RaBiO2I (No. 63); DFT (PBEsol) (remark: without LO-TO splitting); ω_max(Γ) 512 1/cm
AuCuF6(010) surface (No. 14), 8.3 Å thick layer; HISS (remark: doubtful: it includes the strain energy of another functional's geometry); surface energy γ -0.13 J/m²
Ti6CuGa2 (P-62m); r2SCAN meta-GGA; stiffness matrix element C33 195.3 GPa; stiffness matrix element C44 84.32 GPa; Voigt-Reuss-Hill Poisson ratio ν_VRH 0.271; polycrystalline longitudinal sound velocity 6.358 km/s; speed of sound (shear waves, polycrystal) 3.561 km/s; Debye temperature derived from elastic moduli 467.7 K
Cu2RhSe4 (P2/m), P substituting for Se (next to 2 Cu and 2 Rh), 1 in 16; r2SCAN+SOC (remark: doubtful: it includes the strain energy of another functional's geometry); energy of substitution 0.60 eV
MgSc4Al5 (P4/mmm), (101) surface, 9.3 Å film; DFT-LDA (remark: doubtful: it includes the strain energy of another functional's geometry); surface energy γ 1.57 J/m²
In3P2As(100) surface (No. 5), 6.3 Å thick layer; HSEsol; calculated bandgap energy 1.25 eV
Al3GaSb3As (No. 160), neutral Ga vacancy defect, 32-site supercell; DFT (PBEsol) (remark: doubtful: the moment doesn't fit the electron count, so bands are partly filled on this k-mesh); total magnetic moment per cell 1.488 μB; maximum atom-resolved spin moment 0.100 μB
HgZnTe2(100) surface (No. 33), 11.5 Å thick layer; r2SCAN+SOC; electron affinity χ 4.02 eV
Ta2NbMo3 (P4/mmm); DFT (PBEsol) (remark: without LO-TO splitting); ω_max(Γ) 255 1/cm
Mg2CdHgTe4(11-20) surface (No. 156), 6.9 Å thick layer; vdW-DF2; calculated smallest direct gap 1.942 eV
ZrTiN (Pmn21); r2SCAN meta-GGA; mean atomic volume 14.2 Å3/atom
La2Zn3Ga4Sn (No. 21), Ga-site Al (site 2 of 3), site fraction 1/12; DFT (PBEsol); average DOS within approximately ±0.4 eV of the Fermi level 0.315 states/eV per atom
SnSi4 (No. 8), neutral antisite Sn on the Si sublattice (site 4 of 5), in the tin-rich limit, using a cell of 30 atoms; DFT (PBEsol); ΔEf 0.46 eV
Y4HfN5 (No. 87), N-site S (next to 2 Hf and 4 Y), site fraction 1/15; BEEF-vdW; average DOS within approximately ±0.4 eV of the Fermi level 0.172 states/eV per atom
Mo2SeTe3 (C2/m), sheet, 1 layer; rev-vdW-DF2; ΔHf -0.27 eV/atom
NiNbP2 (No. 194); r2SCAN+rVV10; average DOS within approximately ±0.2 eV of the Fermi level 0.402 states/eV per atom
IrCoNi2Al4 (R-3m), neutral Co-on-Ni antisite, 32-atom cell, from the pure elements; r2SCAN meta-GGA; ΔEf -0.05 eV
YScPd4Sn2 (R-3m); DFT-LDA; average DOS within approximately ±0.2 eV of the Fermi level 0.506 states/eV per atom
LuTeH (P-6m2), (11-20) surface, 5.8 Å film; SevenNet-l3i5 (machine-learned potential); surface energy γ 0.70 J/m²
shandite Co3Sn2Se2 (No. 166), neutral antisite Co on the Se sublattice, 28-site supercell; r2SCAN+rVV10 (remark: doubtful); total magnetic moment per cell 17.03 μB
AgVF6 (No. 148), neutral vanadium vacancy defect, 32-site supercell; HSE06 hybrid DFT; calculated largest eigenvalue gap in the neighborhood of the Fermi level 0.661 eV; calculated highest occupied to lowest unoccupied eigenvalue gap 0.000 eV; total magnetic moment per cell 1 μB; maximum atom-resolved spin moment 0.154 μB
Sn2GeSi11 (No. 1); GAM; average DOS within approximately ±0.4 eV of the Fermi level 0.125 states/eV per atom
CaNiSi3 (No. 107); BEEF-vdW (remark: doubtful: it includes the strain energy of another functional's geometry); ΔHf -0.43 eV/atom
SrPdP (No. 187); OFR2; average DOS within approximately ±0.2 eV of the Fermi level 0.465 states/eV per atom; average vF 5.799 10⁵ m/s
HfSeTe, free-standing 2D crystal; HSE12s (remark: doubtful); calculated largest eigenvalue gap in the neighborhood of the Fermi level 0.453 eV; calculated highest occupied to lowest unoccupied eigenvalue gap 0.453 eV
orthorhombic perovskite SrSnO3 (No. 62), O-site P (5-fold site), site fraction 1/24; HSE06 hybrid DFT; calculated largest eigenvalue gap in the neighborhood of the Fermi level 1.661 eV; calculated highest occupied to lowest unoccupied eigenvalue gap 1.661 eV; total magnetic moment per cell 1 μB; maximum atom-resolved spin moment 0.486 μB; vs expt.: undoped SrSnO3 (perovskite, Pnma): optical gap 4.06 eV
WMoSe2Te2 (No. 12), free-standing 2D crystal, 1 layer thick; rev-vdW-DF2 (remark: doubtful); ionisation energy 5.61 eV
AgCuS6 (No. 12); PET-OMAD-S (machine-learned potential) (remark: doubtful: it includes the strain energy of another functional's geometry); ΔHf 0.00 eV/atom
Zr3Au2In (No. 123); DFT (PBEsol); stiffness matrix element C33 188.1 GPa; stiffness matrix element C44 83.99 GPa; Voigt-Reuss-Hill Poisson ratio ν_VRH 0.345; polycrystalline longitudinal sound velocity 4.086 km/s; speed of sound (shear waves, polycrystal) 1.989 km/s; Debye temperature derived from elastic moduli 246.3 K
LaPdP(11-20) surface (No. 194), 8.5 Å thick layer; HSE06 hybrid DFT; electron affinity χ 2.88 eV
LiNb4O6 (No. 47), neutral Nb vacancy defect (site 1 of 3), vs. pure elements, 33 atoms/cell; r2SCAN meta-GGA; ΔEf 2.75 eV
InAlGa2P2Sb2 (No. 1); r2SCAN meta-GGA; hole effective mass (harmonic mean over directions) 0.190 m0; shear modulus (VRH average) 38.71 GPa; Young's modulus (Voigt–Reuss–Hill average) 97.00 GPa; mixing energy relative to InGa3P2Sb2 and InAl3P2Sb2 in the C2 structure 1.034 meV atom⁻¹; Voigt-Reuss-Hill Poisson ratio ν_VRH 0.253; Vickers hardness (empirical model) 5.846 GPa